Calculated properties

| Formula | Case | Functional | Remark | Result |
|---|---|---|---|---|
| O vacancy near the interface of HfO2/SiO2 on Si(001) (model 2) | in amorphous HfO₂, 3.1 Å away from interface 3, which is the second interface between SiO₂ and HfO₂, with 3 bonds to Hf | HISS | one site in one model; a nearby site is lower; a lower state of another sort isn't counted; includes a wider rearrangement of the stack; not converged with the cell's size; a lower structure may be missing; the same calculation in HSE06 missed its lab check | defect level (+2/+1) above EV of silicon 0.71 eV |
| N on O's site near the interface of SiO2 on Si(001) | 0.3 Å into the Si from interface 2, at a site bonded to 2 Si | HSE06 | one site in one model; this method missed its lab check | defect level (0/-1) above EV of silicon 0.34 eV; E_CBM(Si) − ε(0/-1) 0.79 eV; ε(0/-1) − E_VBM, a-SiO₂ 4.20 eV; EC − Et (0/-1, a-SiO₂) 3.27 eV |
| near-interface H interstitial in Si₂N₂O/Si(001) | amorphous Si₂N₂O layer, 0.4 Å away from interface 2, bonded to 1 nitrogen atom(s) when the charge is +1 and 1 when it is -1 | r2SCAN | one site in one model; a metastable level in HSE06; the H stays a proton, with its electrons on the stack's own atoms; the same calculation in HSE06 missed its lab check | defect level (0/-1) above EV of silicon 0.67 eV |